Computed values

PBEsol (partly with r2SCAN force constants) + T-matrix run on C (Fd-3m), substitutional cerium (Ce_C), zero net charge (remark: not checked against measurements; from a small supercell, whose images affect the defect strongly) finished: lowest frequency of resonant phonon scattering, identified from phase shifts, sharp or broad = 3.5 THz
r2SCAN + T-matrix run on diamond cubic Si, nitrogen interstitial (N_i), charge state q = 0, spin S = 1/2 (remark: not checked against measurements; leaves out scattering by the defect's spin or reorientation) finished: lowest frequency of resonant phonon scattering, identified from phase shifts, sharp or broad = 3.4 THz
HSE06 (partly with r2SCAN force constants) + T-matrix run on 4H-SiC (P63mc), Na on C's site, 4H polytype, hexagonal (h) C site, charge +2, 1 unpaired electron, Na relaxed off the site, like an interstitial beside a vacancy (remark: not checked against measurements; the defect's scattering is probably a little low; a charged defect's resonance can depend on the cell's size; leaves out scattering by the defect's spin or reorientation; from a small supercell, whose images affect the defect strongly; rough, as a distortion around the defect is nearly unstable) finished: lowest frequency of resonant phonon scattering, identified from phase shifts, sharp or broad = 2.9 THz
HSE06 (partly with r2SCAN force constants) + T-matrix run on zinc-blende InAs (F-43m), interstitial F, charge -1 (remark: not checked against measurements; the defect's scattering is probably a little low; a charged defect's resonance can depend on the cell's size) finished: lowest frequency of resonant phonon scattering, identified from phase shifts, sharp or broad = 1.5 THz
HSE06 (partly with r2SCAN force constants) + T-matrix run on wurtzite GaN (P63mc), H on N's site, neutral, H relaxed off the site, like an interstitial beside a vacancy (remark: not checked against measurements; from a small supercell, whose images affect the defect strongly) finished: lowest frequency of resonant phonon scattering, identified from phase shifts, sharp or broad = 2.8 THz
HSE06 (partly with r2SCAN force constants) + T-matrix run on B4 ZnO, aluminum replacing zinc (Al_Zn), charge state +1 (remark: not checked against measurements; the defect's scattering is probably a little low; a charged defect's resonance can depend on the cell's size) finished: lowest frequency of resonant phonon scattering, identified from phase shifts, sharp or broad = 5.4 THz
HSE06 (partly with r2SCAN force constants) + T-matrix run on ZB InP, hydrogen replacing phosphorus (H_P), relaxed off-site H configuration, +2 charge state (remark: not checked against measurements; the defect's scattering is probably a little low; a charged defect's resonance can depend on the cell's size) finished: lowest frequency of resonant phonon scattering, identified from phase shifts, sharp or broad = 1.3 THz
PBEsol (partly with r2SCAN force constants) + T-matrix run on MgO (Fm-3m), zinc replacing magnesium (Zn_Mg), zero net charge (remark: not checked against measurements) finished: lowest frequency of resonant phonon scattering, identified from phase shifts, sharp or broad = 4.9 THz
PBEsol (partly with r2SCAN force constants) + T-matrix run on bixbyite In2O3 (Ia-3), B on O's site, charge +5, B relaxed off the site, like an interstitial beside a vacancy (remark: not checked against measurements; the defect's scattering is probably a little low; a charged defect's resonance can depend on the cell's size) finished: lowest frequency of resonant phonon scattering, identified from phase shifts, sharp or broad = 2.0 THz
r2SCAN + T-matrix run on ZB GaAs, zirconium replacing gallium (Zr_Ga), charge state q = 0, spin S = 1/2 (remark: not checked against measurements; leaves out scattering by the defect's spin or reorientation) finished: lowest frequency of resonant phonon scattering, identified from phase shifts, sharp or broad = 0.61 THz
HSE06 (partly with r2SCAN force constants) + T-matrix run on alpha-Al2O3 (R-3c), scandium replacing aluminum (Sc_Al), zero net charge (remark: not checked against measurements) finished: lowest frequency of resonant phonon scattering, identified from phase shifts, sharp or broad = 7.3 THz
HSE06 (partly with r2SCAN force constants) + T-matrix run on zinc blende BP, silicon interstitial (Si_i), zero net charge (remark: not checked against measurements; from a small supercell, whose images affect the defect strongly) finished: lowest frequency of resonant phonon scattering, identified from phase shifts, sharp or broad = 4.9 THz
PBEsol (partly with r2SCAN force constants) + T-matrix run on monoclinic HfO2 (P2_1/c), carbon replacing hafnium (C_Hf), net charge -4, off-centre C in the optimised geometry, akin to an interstitial with an adjacent vacancy (remark: not checked against measurements; the defect's scattering is probably a little low; a charged defect's resonance can depend on the cell's size; the host's anharmonic force constants fit less well than usual) finished: lowest frequency of resonant phonon scattering, identified from phase shifts, sharp or broad = 3.0 THz
HSE06 (partly with r2SCAN force constants) + T-matrix run on w-AlN, chlorine interstitial (Cl_i), charge state +1 (remark: not checked against measurements; the defect's scattering is probably a little low; a charged defect's resonance can depend on the cell's size) finished: lowest frequency of resonant phonon scattering, identified from phase shifts, sharp or broad = 4.2 THz
PBEsol (partly with r2SCAN force constants) + T-matrix run on wurtzite InN, boron replacing indium (B_In), off-site B, q = +1, total spin moment 1 μB (remark: not checked against measurements; the defect's scattering is probably a little low; a charged defect's resonance can depend on the cell's size; leaves out scattering by the defect's spin or reorientation; from a small supercell, whose images affect the defect strongly; the host's gap nearly or wholly closes in this functional; sensitive to a small gap between the defect's levels) finished: lowest frequency of resonant phonon scattering, identified from phase shifts, sharp or broad = 4.5 THz
r2SCAN + T-matrix run on ZnInGaO4 (R3m), gold replacing gallium (Au_Ga), ordered host, defect in charge state 0 (remark: not checked against measurements; the real, disordered material conducts heat much less well) finished: lowest frequency of resonant phonon scattering, identified from phase shifts, sharp or broad = 1.7 THz
r2SCAN + T-matrix run on zinc blende AlSb, zirconium replacing aluminum (Zr_Al), charge state +1 (remark: not checked against measurements; the defect's scattering is probably a little low; a charged defect's resonance can depend on the cell's size) finished: lowest frequency of resonant phonon scattering, identified from phase shifts, sharp or broad = 1.5 THz
PBEsol (partly with r2SCAN force constants) + T-matrix run on β-Ga2O3 (C2/m), hafnium replacing gallium (Hf_Ga), octahedral Ga site, +1 charge state (remark: not checked against measurements; the defect's scattering is probably a little low; a charged defect's resonance can depend on the cell's size) finished: lowest frequency of resonant phonon scattering, identified from phase shifts, sharp or broad = 2.3 THz
PBEsol (partly with r2SCAN force constants) + T-matrix run on zinc blende AlP (F-43m), nitrogen replacing phosphorus (N_P), zero net charge (remark: not checked against measurements) finished: lowest frequency of resonant phonon scattering, identified from phase shifts, sharp or broad = 5.8 THz
r2SCAN + T-matrix run on rutile SnO2 (P4_2/mnm), V_Sn, charge state -4 (remark: not checked against measurements; the defect's scattering is probably a little low; a charged defect's resonance can depend on the cell's size; the change in the bonds probably reaches beyond the atoms calculated; a lower structure may have been missed; this charge state may not be the stable one) finished: lowest frequency of resonant phonon scattering, identified from phase shifts, sharp or broad = 2.5 THz
PBEsol (partly with r2SCAN force constants) + T-matrix run on beta-Si3N4 (P6_3/m), V_Si, charge state -4 (remark: not checked against measurements; the defect's scattering is probably a little low; a charged defect's resonance can depend on the cell's size; this method makes the pure crystal's conductivity far too high; a lower structure may have been missed; this charge state may not be the stable one) finished: lowest frequency of resonant phonon scattering, identified from phase shifts, sharp or broad = 4.7 THz